Simulation summary

Calculations on the reaction Ru(acac)3 → C15H20O6Ru* + H* (by C-H scission; Ru(acac)3 = tris(acetylacetonato)ruthenium) at a full inhibitor layer of acetic acid (bound by AcOH → C2H3O2* + ½ H2; 7.6 per nm²) on bare Ru(0001) surface (1.57 nm² cell) with rev-vdW-DF2//r2SCAN+rVV10 (remark: not checked against measurements; a higher saddle may lie on the way; the inhibitors move aside, over an unknown barrier) yield a transition-state energy (relative to the separated reactants) of 2.36 eV, an activation barrier (from the adsorbed state) of 2.93 eV and a shift of the transition-state energy by the inhibitor (inhibited less uninhibited surface, each at its best site) of 5.25 eV. Calculations on the reaction N-H* + HfCl4 → N-HfCl3* + HCl at a full inhibitor layer of aniline (bound by aniline + NH2* → C6H6N* + NH3; 3.8 per nm²), less one molecule per cell, on aminated monoclinic HfO2(001), with 3.8 bridging NH2 and 3.8 bridging OH per nm² (1.06 nm² cell) with r2SCAN+rVV10 (remark: not checked against measurements; the slab has a lower form) yield a transition-state energy (relative to the separated reactants) of -0.59 eV, an activation barrier (from the adsorbed state) of 1.37 eV, a shift of the transition-state energy by the inhibitor (inhibited less uninhibited surface, each at its best site) of 0.36 eV, a reaction energy (from the separated reactants to the adsorbed products) of -1.02 eV and a reaction energy (from the separated reactants to the separated products) of -0.60 eV. With rev-vdW-DF2//r2SCAN+rVV10, we obtain for the reaction [C8H17S]* + HfCl4 → Cl* + [C8H17S]HfCl3* at a full inhibitor layer of 1-octanethiol (bound by OctSH → C8H17S* + ½ H2; 6.1 per nm²), less one molecule per cell, on bare W(110) surface (1.48 nm² cell) (remark: not checked against measurements; the top may be a constrained point on the way into the layer) a transition-state energy (relative to the separated reactants) of 1.27 eV. Calculations on the reaction Rh(acac)3 → Rh(acac)2* + acac* (Rh(acac)3 = tris(acetylacetonato)rhodium) on bare Cu(111) surface (1.48 nm² cell) with r2SCAN+rVV10 (remark: this method missed its lab check on barriers) yield a transition-state energy (relative to the separated reactants) of -0.30 eV.